C₈H₂₄MnN₂Se₁₀Sn₄ (I4̄)
functional: r²SCAN+rVV10
mean spins with what they induce (Mn): 5 μB

SrRh2Ga (R-3m)
functional: r2SCAN
formation energy: -0.59 eV/atom

Mg₃RhAu₂ (P4/mmm)
functional: r2SCAN
nearest neighbours (Mg–Rh): 2.69 Å
nearest neighbours (Mg–Au): 2.82 Å

CaLaPd₂Ge₄ (Amm2)
functional: r2SCAN
resistivity times mean free path along worst axis: 41.5 ×10⁻¹⁶ Ω m²